Formula & Space group & Theory & Result \\
\hline
Pb$_{2}$Ge$_{5}$C & No. 156 & PBEsol & calculated density 6.870 g/cc; average nearest-neighbor distance 2.422 Å; a 3.999 Å; lattice parameter c 13.78 Å; d$_{avg}$ (Pb site to first-shell neighbours) 2.616 Å \\
In2ClBr & Amm2 & r2SCAN & directionally averaged hole effective mass (harmonic mean) 0.269 m_e \\